| formula | space group | case | method | remark | result |
|---|---|---|---|---|---|
| clean amorphous Al$_{2}$O$_{3}$ surface | - | ligand transfer O* + SiF4 → O-SiF3* + F*, which hands F to a top Al atom (originally bonded to 3 O), simulation cell with a 1.11 nm² cross-section parallel to the surface | rev-vdW-DF2//r²SCAN+rVV10 | not checked against measurements; one patch of a glass that a learned potential made | adsorption energy before reaction (negative if bound) -1.81 eV; reaction energy with the separated reactants as the zero of energy -1.90 eV; energy of reaction at the most stable site found, referenced to the separated reactants -1.99 eV |
| GaInZnO$_{4}$ | R3m, No. 160 | silicon dopant on a gallium site, ordered structure, +1 charge state | PBEsol | - | d_Si–O (3 nearest O) 1.73 angstrom; Si–O bond-stretching force constant (3 nearest O neighbours) 10.9 eV/Å²; separation between silicon and its 4th closest neighboring oxygen atom 1.82 angstrom; Si–O stretching force constant for the 4th nearest O atom 3.6 eV/Å²; separation between silicon and its 5th closest neighboring oxygen atom 1.84 angstrom; Si–O stretching force constant for the 5th nearest O atom 2.9 eV/Å² |